Simulation summary

compound & theory & remark & standard deviation over sites of the Fermi level, counted upwards from the conduction band minimum, at which the ion takes two electrons and parts into a neutral O vacancy and a distant ion (charge +1) [eV] \\
\hline
chlorine-on-oxygen substitutional defect in amorphous indium-gallium-zinc oxide (In:Ga:Zn molar ratio of 3:1:1) & DFT (r2SCAN) & a learned potential made the glass; not checked against measurements; some of the neutral vacancies are shallow in r2SCAN, and may ionise in a larger cell & 0.40 \\